Simulation summary

## Ti<sub>3</sub>NbRu<sub>2</sub> in #123
PET-OMat-S (machine-learned potential) results
c<sub>44</sub>: 74.78 GPa
Hill-averaged Poisson ratio: 0.313
longitudinal wave velocity of the polycrystalline aggregate: 5.924 km s⁻¹
polycrystalline transverse sound velocity: 3.091 km s⁻¹
Debye temperature Θ<sub>D</sub> from the average sound velocity: 411.9 K

## AgPSe in #62
MACE-MPA-0 (machine-learned potential) results
remark: without LO-TO splitting
highest phonon wavenumber at q = 0 (without LO–TO splitting): 402 cm^-1

## Fe<sub>3</sub>PtNi<sub>4</sub> in #12, -4.5% biaxial strain in the (010) plane, other dimensions held
PBEsol+DMFT results
max. long-lived d moment (PM state): 1.970 Bohr magnetons
max. d-shell μ<sub>inst</sub>: 2.433 Bohr magnetons

## SrSnO3 in Imma, +1% biaxial strain in the (100) plane
PBEsol results
median optical transition energy: 8.095 eV
E(ε) − E(0): 2.341 meV atom⁻¹
average in-plane stress (σ<sub>xx</sub> + σ<sub>yy</sub>)/2 (tensile > 0): 3.028 GPa

## YZrCo<sub>2</sub> in #123
MACE-MPA-0 (machine-learned potential) results
arithmetic mean of the Voigt and Reuss shear moduli: 41.88 GPa
modulus of elasticity (Hill average): 111.4 GPa
c<sub>11</sub>: 188.2 GPa
c<sub>12</sub>: 69.30 GPa
c<sub>13</sub>: 69.72 GPa
c<sub>33</sub>: 189.6 GPa

## C<sub>8</sub>H<sub>8</sub>BrNSe<sub>2</sub> in #4, at 2 GPa
r2SCAN+D3(BJ) results
lattice parameter a: 3.740 Å
b-axis length: 9.607 Å
unit cell dimension c: 12.47 Å
mass density: 2.641 g cm⁻³
mean nearest-neighbor separation: 1.250 Å
d<sub>min</sub>(C–first shell): 1.079 Å

## BaCu<sub>3</sub>O<sub>4</sub> in #65, -1.5% uniaxial strain along [100]
PBEsol+DMFT results
max. long-lived d moment (PM state): 0.445 Bohr magnetons
max. d-shell μ<sub>inst</sub>: 0.904 Bohr magnetons
m*/m<sub>band</sub>: 3.026

## Rn in Im-3m, at 6 GPa
HSE06+D3 results
theoretical band gap: 5.71 eV

## CAl<sub>4</sub>Cl<sub>6</sub>O in #160, at 2 GPa
DD-r2SCANH results
theoretical band gap: 4.36 eV

## TaPb<sub>2</sub> in #70, +1% uniaxial strain along [010]
r2SCAN results
lattice parameter a: 5.836 Å
b-axis length: 10.09 Å
unit cell dimension c: 19.82 Å
mass density: 13.55 g cm⁻³
mean nearest-neighbor separation: 2.961 Å
d<sub>min</sub>(Pb–first shell): 2.948 Å

## V<sub>4</sub>ZrS<sub>10</sub> in #164
HSE06 results
electronic DOS in a window of about ±0.4 eV centered on the Fermi energy: 0.067 states/eV per atom
spin polarization P close to the Fermi level: 47.92 %
max. atomic spin moment m<sub>s</sub>: 1.233 Bohr magnetons

## PbCdSTe in #160, -1.5% biaxial strain in the (0001) plane
MACE-MPA-0 (machine-learned potential) results
E(ε) − E(0): 2.561 meV atom⁻¹
average in-plane stress (σ<sub>xx</sub> + σ<sub>yy</sub>)/2 (tensile > 0): -0.978 GPa